Calculations on Ge_As in ordered InSb0.5As0.5 (P-4m2) with a hydrogen-like model (on r2SCAN+rVV10's band mass) (remark: a hydrogen-like estimate) yield an acceptor level above the VBM of 0.04 eV and a distance of the deepest charge transition level from the closer band edge of 0.04 eV.
Calculations on K_Pb in ordered PbZr0.625Ti0.375O3 (Pm) with r2SCAN, against HSE06's band edges yield an acceptor level above the VBM of 0.27 eV and a distance of the deepest charge transition level from the closer band edge of 0.27 eV.
Calculations on Li on Ge's site in Ge2SeS (Pmc21) with a hydrogen-like model (on r2SCAN+rVV10's band mass) (remark: a hydrogen-like estimate) yield an acceptor level above the VBM of 0.05 eV and a distance of the deepest charge transition level from the closer band edge of 0.05 eV.
With a hydrogen-like model (on r2SCAN+rVV10's band mass), we obtain for P_i in SrSbSe2F (P4/nmm) (remark: a hydrogen-like estimate) an acceptor level above the VBM of 0.00 eV and a distance of the deepest charge transition level from the closer band edge of 0.00 eV.
With r2SCAN, against HSE06's band edges, we obtain for C_i in Cu2SiTe2Se (Cmc2_1) an acceptor level above the VBM of 0.25 eV and a distance of the deepest charge transition level from the closer band edge of 0.25 eV.
Calculations on Cr_Si in Cu2ZnSiTe3S (Cm) with r2SCAN, against HSE06's band edges yield an acceptor level above the VBM of 0.59 eV, a distance of the deepest charge transition level from the closer band edge of 0.52 eV, a defect PL peak position of 0.49 eV and a classical carrier capture barrier ΔEb of 0.64 eV.
Calculations on Ag_Cd in CdZn2Se3 (Cc) with r2SCAN+rVV10, against HSE06's band edges yield an acceptor level above the VBM of 0.62 eV and a distance of the deepest charge transition level from the closer band edge of 0.62 eV.
With r2SCAN+rVV10, against HSE06's band edges, we obtain for a vanadium dopant on an antimony site in Sb2Se2S (R-3m) an acceptor level above the VBM of 0.27 eV and a distance of the deepest charge transition level from the closer band edge of 0.04 eV.